First-principles data

Compound  Symmetry  Functional  Result  experiment
FeSbO4  Cmmm  r²SCAN+U  calculated density 6.01 g/cc; energy relative to competing phases -75 meV atom⁻¹  FeSbO4 (rutile, P42/mnm): density 6 g/cm³ (powder)
Ba$_3$Y$_2$Cu$_2$PtO$_{10}$  C2/m, No. 12  r²SCAN+U  calculated density 6.87 g/cc; energy relative to competing phases -11 meV atom⁻¹  -
Ba$_3$PtSb$_2$  Pnma, No. 62  r²SCAN  calculated density 6.48 g/cc; energy relative to competing phases 14 meV atom⁻¹; atomisation energy per atom 4.00 eV per atom  -
LaZnPO  P4/nmm, No. 129  r²SCAN  calculated density 5.75 g/cc; energy relative to competing phases -111 meV atom⁻¹; atomisation energy per atom 5.00 eV per atom  -
CuMn2(PO4)2  P-1  r²SCAN+U  calculated density 3.93 g/cc; energy relative to competing phases -17 meV atom⁻¹  -
Ag$_2$O$_3$ (silver(III) oxide)  Fdd2, No. 43  r²SCAN+rVV10  calculated density 7.15 g/cc; energy relative to competing phases 71 meV atom⁻¹; atomisation energy per atom 3.05 eV per atom  density 7.084 g/cm³
Ca2Sb2O7  Fd-3m  r²SCAN  calculated density 5.23 g/cc; energy relative to competing phases 27 meV atom⁻¹; atomisation energy per atom 4.98 eV per atom  -
YPd$_5$Sn  P4/mmm, No. 123  r²SCAN  calculated density 9.76 g/cc; energy relative to competing phases 17 meV atom⁻¹; atomisation energy per atom 4.70 eV per atom; electronic DOS g(E$_F$) 0.18 per eV per atom  -
Pt$_2$NiGe  P4/mmm, No. 123  r²SCAN  calculated density 15.61 g/cc; energy relative to competing phases 61 meV atom⁻¹; atomisation energy per atom 5.24 eV per atom; electronic DOS g(E$_F$) 0.25 per eV per atom  -
LaCrTeO$_6$  P$\bar{3}$1c, No. 163  r²SCAN  calculated density 5.71 g/cc; energy relative to competing phases -32 meV atom⁻¹; atomisation energy per atom 5.32 eV per atom  -
HoCrTeO$_6$  P$\bar{3}$1c, No. 163  r²SCAN+U  calculated density 6.69 g/cc; energy relative to competing phases -10 meV atom⁻¹  -
CaAg$_2$Se$_2$  P$\bar{3}$m1, No. 164  rev-vdW-DF2  calculated density 6.00 g/cc; energy relative to competing phases 28 meV atom⁻¹  -
CuHg$_2$InS$_4$  I$\bar{4}$2m, No. 121  r²SCAN  calculated density 6.25 g/cc; energy relative to competing phases 15 meV atom⁻¹; atomisation energy per atom 2.80 eV per atom  -
ordered Mg$_{0.5}$Hg$_{0.5}$Se  Pmn2$_1$, No. 31  r²SCAN+rVV10  calculated density 5.79 g/cc; energy relative to competing phases 35 meV atom⁻¹; atomisation energy per atom 2.82 eV per atom  -
Cu$_2$SiS$_3$  Cmc2$_1$, No. 36  r²SCAN  calculated density 3.99 g/cc; energy relative to competing phases 8 meV atom⁻¹; atomisation energy per atom 4.10 eV per atom  density 3.81 g/cm³ (high-temperature form)
rock-salt tantalum carbide  -  r²SCAN  calculated density 14.43 g/cc; energy relative to competing phases -30 meV atom⁻¹; atomisation energy per atom 8.44 eV per atom; electronic DOS g(E$_F$) 0.30 per eV per atom  density 14.48 g/cm³ (theoretical density), cohesive energy 1635 kJ/mol (B1)